DFT results

## Pd5Si6 [C2/c], at 6 GPa
PBEsol results
density: 7.615 g/cm³
mean distance to the nearest neighbour: 2.426 Å
mean distance from the Pd site to its first shell of neighbours: 2.623 Å

## PtSi [P213]
PBEsol results
density: 12.60 g/cm³
mean distance to the nearest neighbour: 2.446 Å
lattice constant a: 4.900 Å
mean distance from the Pt site to its 13 nearest neighbours: 2.873 Å
measured: PtSi (MnP type, Pnma): density = 12.394 g/cm³ (X-ray density)

## GeZrS3O [Amm2]
PBE results
density: 4.027 g/cm³
mean distance to the nearest neighbour: 2.226 Å
lattice constant a: 3.559 Å
lattice constant b: 8.100 Å
mean distance from the Ge site to its 2 nearest neighbours: 2.308 Å

## intermetallic WRu2Co [P4/mmm]
PBEsol results
density: 14.15 g/cm³
mean distance to the nearest neighbour: 2.640 Å
lattice constant a: 3.747 Å
lattice constant c: 3.719 Å
mean distance from the W site to its 12 nearest neighbours: 2.643 Å

## chromium niobium selenide (CrNbSe4) [Cmmm]
PBEsol results
density: 5.972 g/cm³
mean distance to the nearest neighbour: 2.457 Å
lattice constant a: 8.464 Å
lattice constant b: 8.607 Å
lattice constant c: 3.518 Å
mean distance from the Se site to its 3 nearest neighbours: 2.492 Å

## ZnGa2S4 (zinc thiogallate) [Ama2]
PBEsol results
density: 3.823 g/cm³
lattice constant a: 7.456 Å
lattice constant b: 7.449 Å
lattice constant c: 10.42 Å
measured: ZnGa2S4 (phase not stated): density = 3.75 g/cm³ (direct experimental density, not x-ray)

## Cu2ZnTiS4 [I-42m]
PBEsol results
density: 4.170 g/cm³
mean distance to the nearest neighbour: 2.274 Å
lattice constant a: 5.315 Å
lattice constant c: 10.39 Å
mean distance from the Ti site to its 4 nearest neighbours: 2.286 Å

## FeAuSi2 [Pmn21]
PBE results
density: 8.933 g/cm³
mean distance to the nearest neighbour: 2.378 Å
lattice constant a: 3.354 Å
lattice constant b: 5.558 Å
lattice constant c: 6.162 Å
mean distance from the Fe site to its 10 nearest neighbours: 2.637 Å